DFT results

| compound | system | theory | remark | log10 of the per-collision reaction probability at 100 °C in the high-pressure limit | log10 of the per-collision reaction probability at 200 °C in the high-pressure limit | log10 of the per-collision reaction probability at 300 °C in the high-pressure limit | log10 of the per-collision reaction probability at 400 °C in the high-pressure limit |
|---|---|---|---|---|---|---|---|
| gas-phase abstraction Cu(hfac)(vtms) + OH → Cu(Si(CH2)(CH3)2(CHCH2))(hfac) + H2O | hfac: hexafluoroacetylacetonate, vtms: vinyltrimethylsilane, SiC5H12 | transition-state theory with Eckart tunneling on ωB97M-V//ωB97X-D3(BJ) | not checked against measurements; overstated, as the saddle lies below the reactants | -0.9 | -1.7 | -2.2 | -2.5 |
| gas-phase protolysis MoHCp(CO)3 + HCOOH → MoH(HCOO)(CO)3 + CpH | - | transition-state theory with Eckart tunneling on ωB97M-V//ωB97X-D3(BJ) | this method missed its lab check on rates | -30.2 | -25.1 | -21.7 | -19.3 |